DFT results

Formula, Symmetry, System, Functional, Mean nearest-neighbour (NN) spacing [Å], Film thickness (nucleus to nucleus) [Å], Separation of the closest pair of atoms [Å]
Co2C (dicobalt carbide), "Pnnm, No. 58", "(110) surface, 9.1 Å slab", DFT-PBEsol, 1.858, 8.257, 1.821
YLa4Mg3(110) surface, "P4/mmm, No. 123", 8.2 Å slab, DFT-r2SCAN, 3.363, 5.598, 3.319
In4BaGe2(001) surface, "P42/mnm, No. 136", 6.7 Å slab, DFT-r2SCAN, 2.941, 4.591, 2.833
Pd3Co5(11-20) surface, "P3m1, No. 156", 6.5 Å slab, DFT-PBEsol, 2.406, 5.476, 2.297
Sr3Ga4, Immm, "(010) surface, 9.4 Å film", DFT-r2SCAN, 2.829, 7.261, 2.488
CuZr8(001) surface, "I4/mmm, No. 139", 8.4 Å slab, DFT-r2SCAN, 2.939, 6.497, 2.821
Hf5C4N, Immm, "(010) surface, 4.6 Å film", DFT-r2SCAN, 2.201, 2.300, 2.163
GaCa5(110) surface, "P4/mmm, No. 123", 10.6 Å slab, DFT-r2SCAN, 3.454, 8.326, 3.094